First-principles data

formula; symmetry; system; method; average Ni 2p3/2 screening shift [eV]
Li2NiSb; F-43m; -; DFT (r2SCAN); -0.09
Hf2NiIr4Pt; P4/mmm; element: Ni; DFT (r2SCAN); -0.41
La₂NiCuSn₂; P6̄m2; element: Ni; DFT (r2SCAN); -0.19
NdNi₄In; F4̄3m; element: Ni; DFT (r2SCAN); -0.27